First-principles data

wet chemical oxidation of the Ge-Si bond in SiGe (cluster model Ge(SiH3)2(OH)-SiH3) by ClO⁻ in water, 3 further explicit waters, etchant at 1 mol/L, multistep oxidation
functional: LC-ωPBE-D3(BJ)/SMD//B3LYP-D4
remark: this method missed its lab check
G(reactant complex) − G(separated reactants) at 25 °C: 22.2 kJ/mol
ΔG‡(TS1) vs. separated reactants (Si–O formation, 25 °C): 44.1 kJ/mol
ΔG(INT) vs. separated reactants (bond intact, 25 °C): 41.7 kJ/mol
Gibbs energy of the second transition state relative to the separated reactants (Ge-O forms, Ge-Si breaks and O-Cl breaks, 25 °C): 58.2 kJ/mol
free energy of the product complex with respect to the isolated reactants at 25 °C: -394.7 kJ/mol

aqueous oxidation of the Si-H bond of Si-H on the dimer of a nine-atom cage cut from Si(100) and capped with H (a cluster model of silicon) by H2O2 with F⁻, 3 further explicit waters, etchant at 1 mol/L, its parts already together, multistep oxidation
functional: ωB97M-V/SMD//B3LYP-D4
remark: this method missed its lab check
G(reactant complex) − G(separated reactants) at 25 °C: 19.3 kJ/mol
ΔG_TS1 vs. isolated reactants (Si–O bond making plus 2 H transfers, T = 25 °C): 82.1 kJ/mol
ΔGIM relative to the sum of the isolated reactants (adduct intermediate, T = 25 °C): 72.0 kJ/mol
Gibbs free energy of TS2 (H–O formation, Si–H and O–O cleavage, H transfer) relative to the separated reactants at 25 °C: 130.8 kJ/mol
free energy of the product complex with respect to the isolated reactants at 25 °C: -384.1 kJ/mol

the aqueous cleavage of the Sn-N bond of SnF3-NHSn(OH)3 (a cluster model of the oxidised surface of a nitride of Sn) by H2O2 (keeping its O-O bond), 3 further explicit waters, etchant at 1 mol/L, a path on which the metal first binds the new group
functional: LC-ωPBE-D3(BJ)/SMD//B3LYP-D4
remark: this method missed its lab check; includes the metal's uptake of water; the metal may hold too few waters; forms with a further bridge, which can be much lower, were left out
G(reactant complex) − G(separated reactants) at 25 °C: -159.5 kJ/mol
ΔG‡(TS1) vs. separated reactants (Sn–O formation, 25 °C): -114.9 kJ/mol
free energy of intermediate 1 (bond not yet cleaved, new ligand other than water bound to the metal) at 25 °C with respect to the separated reactants: -161.9 kJ/mol
relative Gibbs energy of TS2 (hydrogen transfer, 25 °C, separated reactants as zero): -147.9 kJ/mol
Gibbs free energy of the second intermediate (bond intact, new non-water ligand on the metal) relative to the separated reactants at 25 °C: -157.5 kJ/mol
relative Gibbs energy of TS3 (Sn-N scission, 25 °C, separated reactants = 0): -73.2 kJ/mol

Si-Si bond of SiH(OH)-Si on an edge of an H-terminated ten-atom silicon cluster (a (100) surface model), oxidized by H2O2 in the presence of HF in water, 3 further explicit waters, etchant at 1 mol/L, its parts already together, multistep oxidation
functional: r2SCAN-D4/SMD//B3LYP-D4
remark: this method missed its lab check
G(reactant complex) − G(separated reactants) at 25 °C: 9.6 kJ/mol
ΔG_TS1 vs. isolated reactants (Si–O bond making plus 5 H transfers, T = 25 °C): 52.6 kJ/mol
ΔGIM relative to the sum of the isolated reactants (adduct intermediate, T = 25 °C): 43.2 kJ/mol
relative free energy ΔG of transition state 2 (3 H transfers accompanying Si–O formation and rupture of Si–Si and O–O) at 25 °C with the separated reactants taken as zero: 42.1 kJ/mol
free energy of the product complex with respect to the isolated reactants at 25 °C: -480.4 kJ/mol

aqueous cleavage of the Ti-N bond of Ti(NH2)3-NHTi(NH2)3 (a cluster model of a nitrogen-rich nitride of Ti) by water, 3 further explicit waters, in pure water, hydrolysis
functional: LC-ωPBE-D3(BJ)/SMD//B3LYP-D4
remark: this method missed its lab check; includes the metal's uptake of water; the metal may hold too few waters; forms with a further bridge, which can be much lower, were left out
G(reactant complex) − G(separated reactants) at 25 °C: -421.3 kJ/mol
Gibbs energy of the activated complex for titanium–nitrogen bond rupture minus that of the isolated reactants at 25 °C: -390.2 kJ/mol

aqueous-phase hydrolysis of the Zr-O linkage by H3O⁺ in the Zr(OH)3-OZr(OH)3 cluster representing ZrO2, 2 further explicit waters, etchant at 1 mol/L, hydrolysis
functional: LC-ωPBE-D3(BJ)/SMD//B3LYP-D4
remark: this method missed its lab check; includes the metal's uptake of water; the metal may hold too few waters; forms with a further bridge, which can be much lower, were left out
G(reactant complex) − G(separated reactants) at 25 °C: -92.6 kJ/mol
Gibbs energy of the activated complex for zirconium–oxygen bond rupture minus that of the isolated reactants at 25 °C: -46.2 kJ/mol
free energy of the product complex with respect to the isolated reactants at 25 °C: -58.3 kJ/mol

the aqueous oxidation of the Si-Si bond of Si(OH)3-SiH2SiH3 (a cluster model of silicon) by HO2⁻, 3 further explicit waters, etchant at 1 mol/L, multistep oxidation
functional: ωB97M-V/C-PCM//B3LYP-D4
remark: this method missed its lab check
G(reactant complex) − G(separated reactants) at 25 °C: -22.9 kJ/mol
ΔG‡(TS1) vs. separated reactants (Si–O formation, 25 °C): 6.6 kJ/mol
ΔGIM relative to the sum of the isolated reactants (adduct intermediate, T = 25 °C): -9.7 kJ/mol
second transition-state free energy at 25 °C for silicon–oxygen bond formation with hydrogen transfer and cleavage of the Si–Si and O–O bonds, referenced to infinitely separated reactants: 12.5 kJ/mol
free energy of the product complex with respect to the isolated reactants at 25 °C: -554.5 kJ/mol

aqueous Ge–N bond cleavage by H2O2 (O–O bond intact) in the GeF3-NHGe(OH)3 cluster model of an oxidized germanium nitride surface, 3 further explicit waters, etchant at 1 mol/L, associative path
functional: LC-ωPBE-D3(BJ)/SMD//B3LYP-D4
remark: this method missed its lab check
G(reactant complex) − G(separated reactants) at 25 °C: 25.3 kJ/mol
ΔG‡(TS1) vs. separated reactants (Ge–O formation, 25 °C): 36.7 kJ/mol
Gibbs free energy of the first intermediate (adduct) relative to the separated reactants at 25 °C: 3.6 kJ/mol
ΔG(IM2) relative to isolated reactants (adduct, T = 25 °C): 0.1 kJ/mol
Gibbs energy ΔG of transition state 3 (involving 2 hydrogen transfers) at 25 °C referenced to the reactants at infinite separation: 8.2 kJ/mol
free energy of adduct intermediate IM3 with respect to the isolated reactants at 25 °C: -20.8 kJ/mol

NH2O⁻ attack on a SiH(GeH3)2-GeH3 cluster representing SiGe with Si–Ge bond rupture in aqueous medium, 3 further explicit waters, etchant at 1 mol/L, associative path
functional: PBE0-D3(BJ)/SMD//B3LYP-D4
remark: this method missed its lab check
G(reactant complex) − G(separated reactants) at 25 °C: 27.7 kJ/mol
Gibbs free energy of the first intermediate (adduct) relative to the separated reactants at 25 °C: 10.9 kJ/mol
relative Gibbs energy ΔG of INT2 (bond cleaved, incoming group bound to the central atom, 25 °C, separated reactants as zero): 32.8 kJ/mol
ΔG(TS3, H transfer) vs. separated reactants at 25 °C: 72.4 kJ/mol
free energy of the product complex with respect to the isolated reactants at 25 °C: -19.7 kJ/mol

the aqueous cleavage of the Ta-O bond of TaO(OH)2-OTaO(OH)2 (a cluster model of Ta2O5) by HF2⁻, 4 further explicit waters, etchant at 1 mol/L, a path on which the metal first binds the new group
functional: r2SCAN-D4/SMD//B3LYP-D4
remark: this method missed its lab check; includes the metal's uptake of water; the metal may hold too few waters; forms with a further bridge, which can be much lower, were left out
G(reactant complex) − G(separated reactants) at 25 °C: -102.0 kJ/mol
ΔG‡(TS1) vs. separated reactants (Ta–F formation, 25 °C): -70.6 kJ/mol
free energy of intermediate 1 (bond not yet cleaved, new ligand other than water bound to the metal) at 25 °C with respect to the separated reactants: -134.2 kJ/mol
Gibbs free energy of the second intermediate (bond intact, new non-water ligand on the metal) relative to the separated reactants at 25 °C: -155.7 kJ/mol
Gibbs energy ΔG of transition state 3 (involving 2 hydrogen transfers) at 25 °C referenced to the reactants at infinite separation: -117.4 kJ/mol
ΔG of INT3 vs. separated reactants (bond intact, new ligand other than H2O on the metal, 25 °C): -136.2 kJ/mol

aqueous-phase scission of the zirconium–oxygen bond in Zr(OH)3-OZr(OH)3 (a molecular model for ZrO2) by HF, 6 further explicit waters, etchant at 1 mol/L, a path on which the metal first binds the new group
functional: PBE0-D3(BJ)/SMD//B3LYP-D4
remark: this method missed its lab check; includes the metal's uptake of water; the metal may hold too few waters; forms with a further bridge, which can be much lower, were left out
G(reactant complex) − G(separated reactants) at 25 °C: -79.5 kJ/mol
ΔG‡(TS1) vs. separated reactants (Zr–F formation, 25 °C): -45.9 kJ/mol
free energy of intermediate 1 (bond not yet cleaved, new ligand other than water bound to the metal) at 25 °C with respect to the separated reactants: -102.4 kJ/mol
ΔG(TS2, 2 H transfers) vs. separated reactants at 25 °C: -82.7 kJ/mol
Gibbs free energy of the second intermediate (bond intact, new non-water ligand on the metal) relative to the separated reactants at 25 °C: -105.0 kJ/mol
Gibbs energy ΔG of transition state 3 (involving 2 hydrogen transfers) at 25 °C referenced to the reactants at infinite separation: -67.8 kJ/mol

the aqueous cleavage of the Sn-O bond of Sn(OH)2F-OSn(OH)3 (a cluster model of SnO2) by H2O2 (keeping its O-O bond), 3 further explicit waters, etchant at 1 mol/L, a path on which the metal first binds the new group
functional: ωB97M-V/C-PCM//B3LYP-D4
remark: this method missed its lab check; includes the metal's uptake of water; the metal may hold too few waters; forms with a further bridge, which can be much lower, were left out
G(reactant complex) − G(separated reactants) at 25 °C: -94.2 kJ/mol
ΔG‡(TS1) vs. separated reactants (Sn–O formation, 25 °C): -82.3 kJ/mol
free energy of intermediate 1 (bond not yet cleaved, new ligand other than water bound to the metal) at 25 °C with respect to the separated reactants: -109.4 kJ/mol
relative Gibbs energy of TS2 (hydrogen transfer, 25 °C, separated reactants as zero): -85.8 kJ/mol
Gibbs free energy of the second intermediate (bond intact, new non-water ligand on the metal) relative to the separated reactants at 25 °C: -117.7 kJ/mol
TS3 free energy vs. free reactants (H transfer with Sn-O bond rupture, 25 °C): -59.1 kJ/mol